Computed values

According to r²SCAN+D3(BJ), Au2BrI (space group P-421m) (+1% uniaxial strain along [110]) has a lattice constant a of 4.260 Å, a lattice constant c of 13.20 Å, a density of 8.330 g/cm³, a mean distance to the nearest neighbour of 2.517 Å, a shortest distance from I to its first shell of neighbours of 2.610 Å and a longest distance from I to its first shell of neighbours of 2.610 Å.
According to optB88-vdW, Al3 As2 Ga1 N2 (space group P3m1) has a volume of 17.1 Å³/atom.
According to DFT (r2SCAN), Mg4 Sn1 Te5 (space group Immm) (remark: without LO-TO splitting) has a top optical phonon of 237 cm-1.
At the r²SCAN+D3(BJ)+SOC level, magnesium selenide (space group P3m1) shows a volume of 25.9 Å³/atom.
At the DFT-PBEsol level, titanium monosulphide (space group I41md) shows a lowest optical phonon at the zone centre (negative if imaginary) of 216.8 cm⁻¹.
At the DFT (r2SCAN) level, Co1 In4 Ni1 Y2 (space group Amm2) shows a volume of 20.6 Å³/atom.
According to HISS, ZrSi2CGe2 (space group Imm2) (+3% biaxial strain in the (100) plane, other dimensions held) has a density of states within about 0.2 eV of the Fermi level of 0.300 states/eV per atom and a mean in-plane stress, positive in tension of 7.631 GPa.
According to DFT (r2SCAN), NiAu2Ag (space group Cm) has a volume of 15.8 Å³/atom.